| Crystal | Symmetry | Functional | Remark | Maximum zone-center phonon frequency (no LO-TO splitting) [cm⁻¹] |
|---|---|---|---|---|
| intermetallic Rh2Ga2Sn | P-3m1, trigonal | PBEsol | without LO-TO splitting | 238 |